{"formula": "monoclinic CuAl3O6", "sg": "P21/c", "xc": "DFT (r2SCAN)", "E_form [eV/atom]": -2.61}
{"formula": "Hf6Zr2C", "sg": "C2/m", "case": "no spin", "xc": "DFT (r2SCAN)", "E_form [eV/atom]": -0.22}
{"formula": "orthorhombic MnFe6Si", "sg": "Cmmm", "xc": "DFT (r2SCAN)", "E_form [eV/atom]": -0.05}
{"formula": "orthorhombic Ti3Si7", "sg": "Cmcm", "xc": "DFT (r2SCAN)", "E_form [eV/atom]": -0.44}
{"formula": "monoclinic Cr2SnSe5", "sg": "C2", "xc": "r2SCAN+rVV10", "E_form [eV/atom]": -0.68}
{"formula": "MnFeO2(OH)", "sg": "C2/c", "xc": "r2SCAN+U+rVV10", "E_form [eV/atom]": -1.64}
{"formula": "orthorhombic TiRu2P3", "sg": "Pnma", "xc": "r2SCAN+rVV10", "E_form [eV/atom]": -0.81}
{"formula": "triclinic CuMoO3", "sg": "P1", "xc": "DFT (r2SCAN)", "E_form [eV/atom]": -1.62}
{"formula": "tetragonal ScIrH3", "sg": "P4/mbm", "xc": "DFT (r2SCAN)", "E_form [eV/atom]": -0.42}
{"formula": "orthorhombic MnBe6Al2", "sg": "Imm2", "xc": "DFT (r2SCAN)", "E_form [eV/atom]": -0.14}
{"formula": "tetragonal BaCo4O5", "sg": "I-4", "xc": "DFT (r2SCAN)", "E_form [eV/atom]": -1.42}
{"formula": "tetragonal W5Ge3", "sg": "I4/mcm", "xc": "DFT (r2SCAN)", "E_form [eV/atom]": 0.23}
{"formula": "triclinic PtGaSi2", "sg": "P-1", "xc": "DFT (r2SCAN)", "E_form [eV/atom]": -0.32}
{"formula": "monoclinic MnScThO5", "sg": "P21/c", "xc": "r2SCAN+U", "E_form [eV/atom]": -3.39}
{"formula": "orthorhombic perovskite YGaO3", "xc": "DFT (r2SCAN)", "E_form [eV/atom]": -3.00}
{"formula": "orthorhombic WMnB", "sg": "Cmcm", "xc": "DFT (r2SCAN)", "E_form [eV/atom]": -0.27}
{"formula": "Fe2Au5As3", "sg": "Pm", "xc": "r2SCAN+rVV10", "E_form [eV/atom]": -0.04}
{"formula": "monoclinic CdSn2As2", "sg": "P21", "xc": "r2SCAN+rVV10", "E_form [eV/atom]": -0.12}
{"formula": "orthorhombic V4Rh", "sg": "Cmcm", "case": "spin polarization neglected", "xc": "DFT (r2SCAN)", "E_form [eV/atom]": -0.27}
{"formula": "monoclinic Ga2Al3O8", "sg": "C2/m", "xc": "DFT (r2SCAN)", "E_form [eV/atom]": -2.62}
{"formula": "triclinic RbSc3In3(NO2)F20", "sg": "P-1", "xc": "DFT (r2SCAN)", "E_form [eV/atom]": -3.09}
{"formula": "Li5NbO4", "sg": "P63/mmc", "xc": "DFT (r2SCAN)", "E_form [eV/atom]": -1.95}
{"formula": "orthorhombic Sr5GeP2", "sg": "Pnma", "xc": "hybrid DFT (HSE06)", "E_form [eV/atom]": -0.94}
{"formula": "monoclinic Co2CuGe3", "sg": "C2/m", "xc": "DFT (r2SCAN)", "E_form [eV/atom]": 0.01}